{"compound": "β-digallium triselenide", "system": "Hg atom occupying a Ga lattice site (HgGa) (site 2 of 2), site fraction 1/20", "method": "DFT-r2SCAN", "substitutional energy [eV]": 1.89}
{"compound": "InGaO3 II", "system": "Fe atom occupying a Ga lattice site (FeGa), site fraction 1/6", "method": "DFT-PBEsol", "remark": "doubtful: two programs disagree under PBEsol", "substitutional energy [eV]": 1.99}
{"compound": "Sc8CAs3S3", "space_group": "R-3m", "system": "Si substituting for As, 1 in 6", "method": "DFT-PBEsol", "substitutional energy [eV]": 1.61}
{"compound": "Al3 Nb1 Pt12", "space_group": "P4/mmm", "system": "Cd atom occupying an Al lattice site (CdAl) (site 2 of 2), site fraction 1/6", "method": "DFT-r2SCAN", "substitutional energy [eV]": 1.81}
{"compound": "Hg1 O3 Zn2", "space_group": "Fdd2", "system": "In atom occupying a Zn lattice site (InZn) (site 1 of 3), site fraction 1/8", "method": "DFT-PBEsol", "substitutional energy [eV]": -0.30}
{"compound": "ScRhTe", "space_group": "F-43m", "system": "Ru substituting for Rh, 1 in 8", "method": "MACE-MPA-0 (machine-learned potential)", "substitutional energy [eV]": 1.16}
{"compound": "MgZnO2", "space_group": "Pm", "system": "N substituting for O (site 2 of 6), 1 in 16", "method": "MACE-MPA-0 (machine-learned potential)", "substitutional energy [eV]": 5.28}
{"compound": "In1 N2 Zr4", "space_group": "Cmcm", "system": "Zn atom occupying an In lattice site (ZnIn), site fraction 1/4", "method": "r2SCAN+D3(BJ)-ATM", "remark": "doubtful: it includes the strain energy of another functional's geometry", "substitutional energy [eV]": -0.22}
{"compound": "MnFe6Ga", "space_group": "P-6m2", "system": "Al substituting for Fe (site 2 of 2), 1 in 18", "method": "DFT-HSE06", "remark": "doubtful: it includes the strain energy of another functional's geometry", "substitutional energy [eV]": -0.97}
{"compound": "As2S5", "space_group": "Fdd2", "system": "Cl substituting for S (next to 2 As), 1 in 30", "method": "DFT-PBEsol", "substitutional energy [eV]": 0.29}
{"compound": "cubic triniobium tin", "system": "Li atom occupying a Nb lattice site (LiNb), site fraction 1/24", "method": "DFT-r2SCAN", "substitutional energy [eV]": 0.52}
{"compound": "As5 Ga6 In2 Sb3", "space_group": "P3m1", "system": "P atom occupying an As lattice site (PAs) (site 3 of 5), site fraction 1/15", "method": "r2SCAN+D3(BJ)", "remark": "doubtful: it includes the strain energy of another functional's geometry", "substitutional energy [eV]": 0.06}